Calculated properties

[r²SCAN] BaPd4Pt (Cmmm): electric field gradient Vzz at Pt = -10.7 ×10²¹ V/m², (Vxx − Vyy)/Vzz at the Pt site = 0.90
[r2SCAN+rVV10 with HSE06 band edges] monolayer BiOI/Pb(100) (remark: this method failed a lab check: a barrier's change between two contacts, against spectra): n-type Schottky barrier height = -0.51 eV
[r2SCAN with spin–orbit coupling] ScTi₅Co₆ (No. 71): anisotropy constant K = 0.0059 MJ/m³, MCA energy = 0.0010 meV per magnetic atom, magnetic anisotropy field HK = 0.045 T, hardness parameter κ = 0.26, theoretical (BH)_max = 10 kJ/m³
[r2SCAN+rVV10] cubic GaSb(100)/cubic AlSb(100) junction, fit 2: work of separation (WoS) = 1.90 J/m2
[r²SCAN] stannite Cu₂HgGeS₄ (No. 121): absolute value of the nuclear quadrupole coupling constant of mercury = 106 MHz, frequency of the uppermost Hg NQR line = 53.1 MHz
[r2SCAN shifted to the HSE06 gap] Rb₂Li₂SrF₇ (No. 12): direct absorption coefficient at 589 nm = 13 per μm
[HSE06] rhombohedral LaAlO₃, Ca_La–V_Al complex (remark: the host may rearrange around Ca_La–v_Al(+1); a lower state of Ca_La–v_Al(+1) may be missing; the host may rearrange around v_Al(+2); a lower state of v_Al(+2) may be missing; a level of Ca_La–v_Al may be missing): complex binding energy for p-type limit, EF = Ev (positive = bound) = 1.05 eV
[HSE06 with a spin-orbit shift] SnSb2Te4 on PbI2: calculated band gap Eg of the bottom layer = 2.450 eV, calculated band gap Eg of the top layer = 0.585 eV
[r2SCAN+rVV10] Ba4As (Cm): electric field gradient Vzz at As = -4.50 ×10²¹ V/m², (Vxx − Vyy)/Vzz at the As site = 0.67, absolute value of the nuclear quadrupole coupling constant of arsenic = 33.9 MHz, frequency of the uppermost As NQR line = 18.2 MHz
[r²SCAN] TiNbRhAu (No. 99), 197Au Mössbauer effect: electric quadrupole splitting at the gold nucleus = -1.52 mm/s, electric field gradient Vzz at Au = -14.3 ×10²¹ V/m², (Vxx − Vyy)/Vzz at the Au site = 0.00
[r2SCAN+rVV10 and r2SCAN] MgHg₂Se₂S (No. 36): polaron-renormalised hole mass = 0.71 m0
[r2SCAN with spin–orbit coupling] Zr₃Fe₈Al (No. 160): μ_orb of Al (spins ∥ c) = -0.003 Bohr magnetons, orbital moment of Al for a-axis magnetisation = -0.003 Bohr magnetons
[r²SCAN] K₂IrOs₃O₁₂ (No. 5): electric field gradient Vzz at Ir = -14.1 ×10²¹ V/m², (Vxx − Vyy)/Vzz at the Ir site = 0.09
[r²SCAN] La₆N₄Te (No. 63): D(EF) with spin-orbit interaction = 0.25 per eV per atom
[HSE06 with spin–orbit coupling] ZnP₂ (No. 33), conduction electrons: S at carrier concentration 1e+20 cm⁻³ and T = 300 K = -141 uV/K
[r2SCAN+rVV10] Li₂C₂N₈·2H₂O (No. 2), evaluated at temperature T = 300 K: lattice thermal conductivity κL in the a direction = 8.0 W/mK, lattice thermal conductivity along the b axis = 10 W/mK, κph ∥ c = 5.3 W/mK
[HSE06] 24R-SiC (No. 160), V_Si center, site 3a: 0 0 0.71: trap level Et − Ev (0/+1) = 1.98 eV, trap depth Ec − Et (0/+1) = 0.63 eV, trap level Et − Ev (-1/0) = 2.03 eV, trap depth Ec − Et (-1/0) = 0.58 eV
[r²SCAN] Zr₂Au₂In (No. 127), 197Au Mössbauer effect: electric quadrupole splitting at the gold nucleus = -1.06 mm/s, electric field gradient Vzz at Au = -9.56 ×10²¹ V/m², (Vxx − Vyy)/Vzz at the Au site = 0.51
[r2SCAN with spin–orbit coupling] Fe₃Pt₁₃ (No. 38): anisotropy constant K = 1.28 MJ/m³, MCA energy = 0.64 meV per magnetic atom, magnetic anisotropy field HK = 4.3 T
[r²SCAN] Ca₂La₃Ir₂ (No. 12): absolute value of the nuclear quadrupole coupling constant of iridium = 219 MHz, frequency of the uppermost Ir NQR line = 109 MHz
[r2SCAN with spin–orbit coupling] C2H7Cl2MnNO2 (C2/c): Mn orbital moment for magnetization along [1 0 −0.69] = 0.004 Bohr magnetons, orbital magnetic moment of manganese with spins along [203] = 0.003 Bohr magnetons
[r²SCAN] AgMnPtO₆ (No. 15): magnetic moment per atom = 0.00 μB/atom
[r2SCAN with HSE06 band edges] Hf₇ZrO₁₆ (No. 1), Nb_Hf center, 1a site, fractional coordinates 0.02, 0.02, 0.5, growth limit where the defect forms most readily: defect formation energy E^f for a mid-gap Fermi level = -0.48 eV
[r²SCAN] K₂Nd₂IrO₇ (No. 167): electric field gradient Vzz at Ir = 6.21 ×10²¹ V/m², (Vxx − Vyy)/Vzz at the Ir site = 0.03